Simulation summary

Formula; Case; Functional; Remark; Result
gaseous GaMe3(OMe2); name: (dimethyl ether)trimethylgallium; ωB97M-V//ωB97X-D3(BJ); not checked against measurements; "first vertical ionization energy 8.90 eV; IP_ad 7.78 eV"
non-crystalline InGaZnO4 with 6.9 surface OH per nm²; "reaction O-H* + O-W(NtBu)2(NMe2)* → (O)2W(NtBu)2* + HNMe2 (later ligand exchange; following O-H* + W(NtBu)2(NMe2)2 → O-W(NtBu)2(NMe2)* + HNMe2; the grafted W is bonded to one O and one OH of the surface), 1.16 nm² cell"; r2SCAN+rVV10; "this method missed its lab check on barriers; one patch of a glass that a learned potential made"; "activation energy Ea 1.01 eV; reverse activation energy from the adsorbed products 0.45 eV"
wurtzite Ga0.75Sc0.25N containing 16.7 at.% indium relative to total cations; stress-free, one quasi-random Ga28Sc12In8N48 cell; GGA-PBEsol; the same calculation in r2SCAN+rVV10 missed its lab check; "optical dielectric constant normal to the c-axis 6.41; high-frequency dielectric constant parallel to the c axis 6.65"
wurtzite Al0.67Sc0.33N containing 8.33 at.% lanthanum relative to total cations; (0001) film at -3% biaxial strain, one quasi-random Al28Sc16La4N48 cell; r2SCAN+rVV10; -; "ECN of Al 4.0; mean bond length of aluminum atoms 1.897 Å; ECN of Sc 4.0; mean bond length of scandium atoms 2.072 Å; ECN of La 4.0; mean bond length of lanthanum atoms 2.316 Å"
hydrogen-passivated Si(111) surface with one H per outermost Si atom; "C atom (in C5H3F6O2; bonded to H, O and 2 C) of reacted hexafluoroacetylacetone (enol) (turned into C5H3F6O2 (with H from the slab, on Si)), coverage 0.87 per nm²"; HSE06 ΔSCF on r2SCAN+rVV10 geometries; "its lab check passed, but had no case like this; other products may be lower"; C 1s binding energy (referenced to the vacuum level of the adsorbate-free surface, calibrated to one measured line) 292.06 eV
free-standing ZrO2 slab (parent phase: monoclinic P21/c, orientation: (-111), cation layers: 5); with 1 HCl taken up on each face per 44 Å² cell; one-shot HSE06 on r2SCAN+rVV10 orbitals and geometries; "not checked against measurements; sensitive to the arrangement of H"; ionisation energy change ΔIE from the bare film (bulk band-edge reference, two-face average) 0.19 eV
inward diffusion of B at the ferromagnetic Co(0001) surface; 2.1 B atoms/nm², from its most stable site on the surface to that up to 2.15 Å deep; RPBE on rescaled rev-vdW-DF2 geometries; not checked against measurements; overall activation barrier Ea (not ZPE-corrected) 1.28 eV
cleavage of the B–O bond in the borosilicate glass model cluster B(OH)F-OSi(OH)3 by aqueous HF; 3 further explicit waters, etchant at 1 mol/L, associative path; r2SCAN-D4/SMD//B3LYP-D4; this method missed its lab check; "G_rel of the reactant complex (RC) at 25 °C, with the infinitely separated reactants set to zero 10.5 kJ mol⁻¹; free energy of TS1 (B–F formation with H transfer) relative to the isolated reactants at 25 °C 26.9 kJ mol⁻¹; Gibbs free energy of the first intermediate (adduct) relative to the separated reactants at 25 °C -16.0 kJ mol⁻¹; ΔG of the second intermediate vs. separated reactants (adduct, 25 °C) 3.4 kJ mol⁻¹; Gibbs energy ΔG of the B–O bond-breaking transition state TS3 at 25 °C referenced to infinitely separated reactants 24.0 kJ mol⁻¹; relative Gibbs energy of the post-reaction complex (25 °C, separated reactants as zero) -5.0 kJ mol⁻¹"